Calculated properties

We ran rVV10 on Sb on the Te site (SbTe) (next to 4 Hg) in ordered Cd₀.₂Hg₀.₈Te (I-4) (sublattice concentration 1/15) (remark: doubtful: it includes the strain energy of another functional's geometry) and found that its substitution energy E_sub is 0.8 eV.
We ran MACE-MPA-0 (machine-learned potential) on Zr on the Ta site (ZrTa) in MAX-phase GaTa₂C (sublattice concentration 1/16) and found that its substitution energy E_sub is -0.5 eV.
We ran PET-OMAD-S (machine-learned potential) on Sb on the Ge site (SbGe) (site 1 of 3) in ordered Si₀.₅Ge₀.₅ (P3m1) (sublattice concentration 1/12) and found that its substitution energy E_sub is 0.8 eV.
We ran BEEF-vdW on S on the Sb site (SSb) (site 2 of 3) in Ga₃In₄Sb₇ (R3) (sublattice concentration 1/14) (remark: doubtful: it includes the strain energy of another functional's geometry) and found that its substitution energy E_sub is -0.5 eV.
When Cd substituting for Mg in MgWPt2 (P4/mmm) (1 in 8) is calculated with r2SCAN-L (remark: doubtful: it includes the strain energy of another functional's geometry), the substitution energy E_sub is 0.8 eV.
We ran MACE-MPA-0 (machine-learned potential) on Sc on the Ta site (ScTa) in TaTiMg (P4/nmm) (sublattice concentration 1/8) and found that its substitution energy E_sub is 0.4 eV.
We ran DFT-HSE06 on Pt on the Ni site (PtNi) in ZnNiY₂ (Fm-3m) (sublattice concentration 1/8) and found that its substitution energy E_sub is -2.1 eV.
We ran DFT-HSE06 on W on the vanadium site (W(V)) in AlB2-type vanadium diboride (sublattice concentration 1/8) and found that its substitution energy E_sub is 2.1 eV.
When S on the Se site (SSe) (site 1 of 3) in ordered Cd₀.₇₅Hg₀.₂₅Se (Pmn2₁) (sublattice concentration 1/16) is calculated with DFT-r2SCAN, the substitution energy E_sub is -0.1 eV.
When Sc on the Al site (ScAl) (6-fold site) in δ-Ni₂Al₃ (sublattice concentration 1/18) is calculated with rev-vdW-DF2 (remark: doubtful: it includes the strain energy of another functional's geometry), the substitution energy E_sub is 0.7 eV.
We ran DFT-HSE06 on Sn substituting for Cu in stannite Cu2ZnGeS4 (I-42m) (1 in 10) (remark: doubtful: it includes the strain energy of another functional's geometry) and found that its substitution energy E_sub is 3.3 eV.
When Ga on the Si site (GaSi) (next to 6 Pt and 3 Zr) in Pt₄Zr₃Si₄ (C2/m) (sublattice concentration 1/12) is calculated with DFT-HSE06 (remark: doubtful: it includes the strain energy of another functional's geometry), the substitution energy E_sub is 0.3 eV.
When P substituting for Se in MgTl2SiSe4 (I-42m) (1 in 16) is calculated with PET-OMat-S+D3(BJ) (machine-learned potential), the substitution energy E_sub is 1.8 eV.
We ran SevenNet-0 (machine-learned potential) on Li substituting for Na (site 2 of 2) in Na2CdSnS4 (I-4) (1 in 8) and found that its substitution energy E_sub is 0.0 eV.
We ran SG4 on Zn on the Al site (ZnAl) in AlY₂Mg (P4/mmm) (sublattice concentration 1/8) (remark: doubtful: it includes the strain energy of another functional's geometry) and found that its substitution energy E_sub is 0.4 eV.
We ran r2SCAN-L on Bi substituting for Si in wadsleyite (Mg2SiO4) (Imma) (1 in 4) (remark: doubtful: it includes the strain energy of another functional's geometry) and found that its substitution energy E_sub is 6.9 eV.
When Si on the Al site (SiAl) (next to 6 Al, 6 Ni and 2 Pt) in Al₃Ni₂Pt (Pmmm) (sublattice concentration 1/12) is calculated with r2SCAN+SOC (remark: doubtful: it includes the strain energy of another functional's geometry), the substitution energy E_sub is 0.8 eV.
We ran vdW-DF3-opt2 on P on the S site (PS) (site 3 of 4) in NbHf₃S₈ (P-3m1) (sublattice concentration 1/24) (remark: doubtful: it includes the strain energy of another functional's geometry) and found that its substitution energy E_sub is 2.8 eV.
We ran DFT-r2SCAN on Zn on the S site (ZnS) in gallium(II) sulfide (R-3m) (sublattice concentration 1/14) (remark: doubtful: it includes the strain energy of another functional's geometry) and found that its substitution energy E_sub is 4.4 eV.
When rubidium replacing potassium (9-fold site) in KInBr3 (P-3) (1 in every 8 substituted) is calculated with DFT-HSE06, the substitution energy E_sub is -0.1 eV.
When Cd on the In site (CdIn) in InHf₃N₂ (P6₃/mmc) (sublattice concentration 1/6) is calculated with DFT-PBEsol, the substitution energy E_sub is 0.6 eV.
When Zn on the Al site (ZnAl) (site 1 of 3) in AlGaPSb (Pm) (sublattice concentration 1/12) is calculated with DFT-HSE06 (remark: doubtful: it includes the strain energy of another functional's geometry), the substitution energy E_sub is 0.8 eV.
We ran SevenNet-l3i5 (machine-learned potential) on Se on the F site (SeF) in GaTlK₂F₆ (R-3) (sublattice concentration 1/18) and found that its substitution energy E_sub is 4.4 eV.
We ran HSE06+D3(BJ) on Ba on the Mg site (Ba(Mg)) in VMgI₄ (R-3m) (sublattice concentration 1/4) (remark: doubtful: it includes the strain energy of another functional's geometry) and found that its substitution energy E_sub is -1.1 eV.
When Pd on the Rh site (PdRh) (next to 8 Rh and 4 Ru) in Rh₅Ru₄ (I4/mmm) (sublattice concentration 1/15) is calculated with DFT-PBEsol, the substitution energy E_sub is 0.2 eV.
When Bi on the Se site (BiSe) (site 2 of 2) in MoSeTe (Imm2) (sublattice concentration 1/8) is calculated with DFT (LDA) (remark: doubtful: it includes the strain energy of another functional's geometry), the substitution energy E_sub is 2.1 eV.
When Mo on the Mn site (MoMn) in L12 Ni₃Mn (Pm-3m) (sublattice concentration 1/8) is calculated with PET-OMat-S (machine-learned potential), the substitution energy E_sub is 0.1 eV.
When Pb on the Ta site (PbTa) (site 2 of 2) in ordered Ta₀.₆₂₅Nb₀.₃₇₅C (P4/mmm) (sublattice concentration 1/10) is calculated with DFT-PBEsol, the substitution energy E_sub is 7.9 eV.
We ran mBEEF on Se on the O site (SeO) (4-fold site) in post-perovskite calcium iridate (sublattice concentration 1/18) (remark: doubtful: it includes the strain energy of another functional's geometry) and found that its substitution energy E_sub is 4.9 eV.
We ran DFT-HSE06 on Hf on the Sc site (HfSc) in RhScGe (Pnma) (sublattice concentration 1/8) and found that its substitution energy E_sub is 0.5 eV.
When Si substituting for Ge in Ti3Ir2Ge3 (P-62m) (1 in 9) is calculated with r2SCAN+D3(BJ), the substitution energy E_sub is -0.2 eV.
When B on the N site (B(N)) in Ga₂V₃N (P4₁32) (sublattice concentration 1/4) is calculated with r2SCAN-L (remark: doubtful: it includes the strain energy of another functional's geometry), the substitution energy E_sub is 1.7 eV.